Lu substituting for Sn in Mn3Sn in P63/mmc (1 in 6) was studied in GGA-PBEsol, where its density of states within about 0.4 eV of the Fermi energy equals 1.191 states/eV per atom, its spin polarization P close to the Fermi level equals 30.72 %, its net spin magnetisation per cell equals 30.18 μ_B and its largest local spin magnetic moment μ_spin equals 1.832 μ_B.

Carbon at the nitrogen position (C(N)) in LaN2 in I4/mmm, no. 139 (2.5% C substitution) was studied in r²SCAN (remark: doubtful: the cells may differ in a second way, such as a distortion that only some of them made, so their differences needn't come from the stated change), where its density of states within about 0.4 eV of the Fermi energy equals 0.526 states/eV per atom.

Within HSE, Zn substituting for Ni in MoRu2Ni in P4/mmm (1 in 8) is found to have a density of states within about 0.4 eV of the Fermi energy of 0.532 states/eV per atom.

Lithium at the niobium position (Li(Nb)) (7-fold site) in Nb5Se4 in I4/m, no. 87 (site fraction 1/15) was studied in HSE, where its density of states within about 0.4 eV of the Fermi energy equals 0.338 states/eV per atom.